Computed values

Ta₃CN₂ (Amm2) was studied in DFT-PBEsol, where its V/N equals 11.5 Å³/atom.
ordered CoGe₀.₂₅Si₀.₇₅ (R3) (+0.5% axial strain in the [0001] direction) was studied in MACE-MPA-0 (machine-learned potential) (remark: without LO-TO splitting), where its highest phonon wavenumber at q = 0 (without LO–TO splitting) equals 402 cm^-1.